Computed values

DFT (r2SCAN) predicts that Sn_Ru at the Σ5 (310)[001] STGB of CsCl-type RuAl (solute at the Ru site with the most free volume, 1 atom per 0.84 nm²) (remark: not checked against measurements) has a segregation energy from a substitutional site in bulk RuAl (negative if bound) of -0.97 eV. DFT (r2SCAN) predicts that copper on Ru sites in the RuAl(110) / N-terminated TiN(111) coincidence interface (interfacial solute density of one atom per 1.64 nm², 13:21 surface cells in coincidence at 11.3°, TiN side strained by 1.7% and -1.2%) (remark: not checked against measurements; an idealized interface, with no sites tried inside the TiN) has a segregation energy from a substitutional site in bulk RuAl (negative if bound) (most stable site) of -0.46 eV. DFT (r2SCAN) predicts that Cu substituting for Al at the metastable form of the coincidence interface of RuAl(110) with O-terminated α-quartz SiO2(0001) (solute on the most compressed Al site, one per 1.26 nm², 10:6 cell match, 0° rotation, SiO2 strain 1.1% and -1%) (remark: not checked against measurements; an idealized interface, with no sites tried inside the SiO2; the partner has distorted; the clean interface may be only metastable; may not be fully relaxed; the host has moments that may be an artifact; the interface was relaxed in a higher electronic state) has a segregation energy from a substitutional site in bulk RuAl (negative if bound) of 0.05 eV. DFT (r2SCAN) gives P_Al substitutional defect at the coincidence-site interface of RuAl(110) and cubic (3C) SiC(111) with Si termination (solute in place of Al, 1.4 Å away from the interface plane, areal density one solute per 1.64 nm², 13:20 cell matching, rotation angle 16.1°, SiC in-plane strains of 0.8% and -1.3%) (remark: not checked against measurements; an idealized interface, with no sites tried inside the SiC; the host has moments that may be an artifact) a segregation energy from a substitutional site in bulk RuAl (negative if bound) of -0.52 eV.